First-principles data

| crystal | space group | method | volume in a learned potential, at its own relaxed structure [Å³ per atom] | formation energy in a learned potential, at its own relaxed structures [eV per atom] | energy above rivals in a learned potential, at its own relaxed structures [meV per atom] |
|---|---|---|---|---|---|
| hexagonal EuNi3N3 | P6_3/mmc | the learned potential PET-OMATPES, at its own relaxed structure and not DFT's | 11.33 | -0.041 | 321 |
| orthorhombic Pd5AgSi3 | Amm2 | the learned potential PET-MAD, at its own relaxed structure and not DFT's | 14.53 | -0.554 | 21 |
| tetragonal LaZrN2 | P4mm | the learned potential PET-MAD, at its own relaxed structure and not DFT's | 15.68 | -1.554 | 235 |
| trigonal Cu7Si2 | P-3m1 | the learned potential PET-MAD, at its own relaxed structure and not DFT's | 11.62 | -0.024 | 56 |